According to PBEsol, Li2NiTiS4 (P2/m) has a volume per atom of 15.2 Å3/atom.